First-principles data

Cd4Zn3S7 [Imm2] by Stillinger-Weber (force field) => lowest optical phonon frequency at Γ (imaginary shown as negative) 58.43 cm^-1
InGa5Al2Te8 [P3m1] by PET-OMAD-S+D3(BJ) (machine-learned potential) => formation enthalpy -0.24 eV/atom
CSiO4 [I41md], -1.2% uniaxial strain along [110] by mBJ => calculated Eg (direct) 6.707 eV
ordered GaP0.75As0.25 [Amm2] by PBE => CBM effective mass 0.33 mₑ
Y2HfTiO7 [Cm] by PBE => volume 15.8 Å³ per atom
Ti4C3N [Pm-3m] by PET-MAD-S 1.6 (machine-learned potential) (remark: without LO-TO splitting) => highest phonon wavenumber at q = 0 (without LO–TO splitting) 594 cm^-1
TaC [P3m1] by PET-OMAD-S (machine-learned potential) => formation enthalpy -0.06 eV/atom; vs measured: TaC (NaCl type, Fm-3m): formation enthalpy -34.2 kcal/mol (298 K)
Sn5MgO6 [P4mm], (001) plane strained biaxially by +1.5% by HSE06@PBE => calculated Eg (direct) 2.063 eV
ordered Ge0.5Sn0.5S [Pma2] by rev-vdW-DF2 => CBM effective mass 0.31 mₑ
InGa2Al5N8 [P-42m] by PBE => formation enthalpy -0.95 eV/atom
ZrOTe [I-4m2] by PBEsol => DOS near EF (about ±0.2 eV) 0.192 states/eV per atom
LaNiSnH2 [P63/mmc], +3% uniaxial strain along [0001] by PBE => DOS near EF (about ±0.2 eV) 0.402 states/eV per atom, energy relative to the unstrained structure 3.537 meV atom⁻¹, uniaxial stress (tension positive) 2.389 GPa
PbGeSSe [Pmc21], (010) plane strained biaxially by -1.5% by GW (G0W0@PBE) => calculated band gap Eg 0.81 eV
Al2GaP2As [P3m1] by WC => volume 21.5 Å³ per atom
NbTi3C4 [R-3m] by GFN1-xTB (tight binding) => elastic stiffness c44 159.0 GPa
fluorite CaF2, under uniaxial strain of -0.75% in the [110] direction by PBE => lowest optical phonon frequency at Γ (imaginary shown as negative) 239.5 cm^-1